Computed values

Q: What does r2SCAN on HSE06 geometries give for the Ge_Zr–Nb_Zr complex in baddeleyite (ZrO2) (charge 0, spin 1/2, about C1 symmetry, nucleus: O with 3 Zr at 2.10 to 2.22 Å, 2.42 Å from the atom with the most spin) (remark: this charge is never the stable one)?
A: The quadrupolar coupling constant χ of oxygen-17 is -1.06 MHz and the spin density integrated over the atom's Voronoi cell is 0.065 electrons.

Q: What does PBEsol on HSE06 geometries give for the Y_Al–Zn_Al complex in sapphire (Al2O3) (charge 0, spin 1/2, about C1 symmetry, nucleus: O with 4 Al at 1.86 to 2.00 Å, 2.48 Å from the atom with the most spin) (remark: the sign means little, as η is near 1)?
A: The quadrupolar coupling constant χ of oxygen-17 is 1.00 MHz.

Q: What does r2SCAN on HSE06 geometries give for the N_O–N_O complex in hafnium oxide HfO2 (Pca2_1) (charge -1, spin 1/2, on the O site with 3 Hf at a mean 2.10 Å and the O site with 4 Hf at a mean 2.18 Å, about C1 symmetry, nucleus: O with 4 Hf at 2.12 to 2.26 Å, 2.8 Å from the atom with the most spin) (remark: this charge is never the stable one; the electron may be partly the host's own)?
A: The quadrupolar coupling constant χ of oxygen-17 is -1.20 MHz and the spin density integrated over the atom's Voronoi cell is 0.026 electrons.